| compound | space group | functional | result |
|---|---|---|---|
| Sc8P3S4 | C2/m | r²SCAN | ρλ product along the least favorable axis 27.0 ×10⁻¹⁶ Ω m² |
| Ag4Mg2F9 | C2/c | r²SCAN | ρλ product along the least favorable axis 590 ×10⁻¹⁶ Ω m²; degree of transport spin polarisation -100 % |
| IrMoP | Pnma | r²SCAN | ρλ product along the least favorable axis 99.6 ×10⁻¹⁶ Ω m² |
| ZrNbPt4 | C2/m | r²SCAN | ρλ product along the least favorable axis 21.1 ×10⁻¹⁶ Ω m² |
| NbVCP | P-6m2 | r²SCAN | ρλ product along the least favorable axis 15.1 ×10⁻¹⁶ Ω m² |
| Au3Ca2Sr | Cmmm | r²SCAN | ρλ product along the least favorable axis 11.1 ×10⁻¹⁶ Ω m² |
| InMgBa3 | Cmcm | r²SCAN | ρλ product along the least favorable axis 147 ×10⁻¹⁶ Ω m² |
| CuIrZr2 | P2_1/m | r²SCAN | ρλ product along the least favorable axis 23.8 ×10⁻¹⁶ Ω m² |
| Mg6ZnIn | P4/mmm | r²SCAN | ρλ product along the least favorable axis 10.3 ×10⁻¹⁶ Ω m² |
| Co2ScB6 | Immm | r²SCAN | ρλ product along the least favorable axis 42.2 ×10⁻¹⁶ Ω m² |
| SnAcH | Cmcm | r²SCAN | ρλ product along the least favorable axis 80.9 ×10⁻¹⁶ Ω m² |
| Pt3PdGe4 | Pm | r²SCAN | ρλ product along the least favorable axis 22.6 ×10⁻¹⁶ Ω m² |
| Ir3Rh3Mn2 | Pmmm | r²SCAN | ρλ product along the least favorable axis 10.2 ×10⁻¹⁶ Ω m² |
| Co5Ti7Zr | Imm2 | r²SCAN | ρλ product along the least favorable axis 35.5 ×10⁻¹⁶ Ω m² |
| Zn2RuZr3 | P-3m1 | r²SCAN | ρλ product along the least favorable axis 47.8 ×10⁻¹⁶ Ω m² |
| Sn2InPd3 | P2_1/m | r²SCAN | ρλ product along the least favorable axis 43.6 ×10⁻¹⁶ Ω m² |
| YCuAu4Ga2 | R-3m | r²SCAN | ρλ product along the least favorable axis 24.9 ×10⁻¹⁶ Ω m² |
| Ru5Y2SiB2 | P4/mbm | r²SCAN | ρλ product along the least favorable axis 17.9 ×10⁻¹⁶ Ω m² |
| KNa2ThF8 | I-4m2 | r²SCAN | ρλ product along the least favorable axis 776 ×10⁻¹⁶ Ω m²; degree of transport spin polarisation -100 % |
| Ni5Sc2As3 | Cmc2_1 | r²SCAN | ρλ product along the least favorable axis 38.4 ×10⁻¹⁶ Ω m² |
| AuRu2La6 | C2/m | r²SCAN | ρλ product along the least favorable axis 19.6 ×10⁻¹⁶ Ω m² |
| AlLaSr | P6_3/mmc | r²SCAN | ρλ product along the least favorable axis 129 ×10⁻¹⁶ Ω m² |
| YPt2Cu | P4/mmm | r²SCAN | ρλ product along the least favorable axis 30.0 ×10⁻¹⁶ Ω m² |
| PtNi | P2 | r²SCAN | ρλ product along the least favorable axis 11.9 ×10⁻¹⁶ Ω m²; degree of transport spin polarisation 23 % |
| Nb4CrC2S4 | P2/m | r²SCAN | ρλ product along the least favorable axis 36.9 ×10⁻¹⁶ Ω m² |
| Sn3SbSe2 | Pnma | r2SCAN+rVV10 | ρλ product along the least favorable axis 39.4 ×10⁻¹⁶ Ω m² |
| Cu6Y2Ca | P6/mmm | r²SCAN | ρλ product along the least favorable axis 13.6 ×10⁻¹⁶ Ω m² |
| Sn6Fe4La | I-42m | r²SCAN | ρλ product along the least favorable axis 28.0 ×10⁻¹⁶ Ω m²; degree of transport spin polarisation 57 % |
| Cr3W2Si | R-3m | r²SCAN | ρλ product along the least favorable axis 14.2 ×10⁻¹⁶ Ω m²; degree of transport spin polarisation 0.0 % |
| Cu2Y2P3 | C2/m | r²SCAN | ρλ product along the least favorable axis 357 ×10⁻¹⁶ Ω m² |
| Cu2As2Se5 | C2/m | r2SCAN+rVV10 | ρλ product along the least favorable axis 123 ×10⁻¹⁶ Ω m² |
| SrCaPt2Zn2 | P-3m1 | r²SCAN | ρλ product along the least favorable axis 32.2 ×10⁻¹⁶ Ω m² |